{"formula": "substrate-free ZrO2 film 6 cation layers thick, cut parallel to the (-111) plane of the monoclinic P21/c crystal", "case": "bare, doped with 2 N for O and 1 O vacancy per 44 Å² cell, dopants in the second cation layer", "xc": "PBEsol on r²SCAN+rVV10 geometries", "remark": "not checked against measurements", "reaction energy for N doping by NH3 with H2O given off [eV per N]": 2.758, "dopant-induced shift in the vacuum-level step ΔE_vac (dopant side minus far side) [eV]": 0.26}